With HSE06, we obtain for the beryllium zinc telluride BeZn3Te4 (P-4m2) ((100) plane strained biaxially by +2.4%) a calculated smallest direct gap of 2.271 eV.
With WC, we obtain for strontia (P63/mmc) a calculated smallest direct gap of 2.547 eV. Experimentally, SrO (phase not stated) has a smallest direct gap of 5.79 eV (2 K, at X).
With PBEsol, we obtain for InGaO3 II a calculated smallest direct gap of 1.743 eV. When InGaO3 (β-Ga2O3 type, C2/m) is measured, the band gap is 3.3 eV (approximate).
Calculations on AcAgOS (P4/nmm) (at the lattice parameters of AcAgOSe) with HSE06 yield a calculated smallest direct gap of 2.019 eV.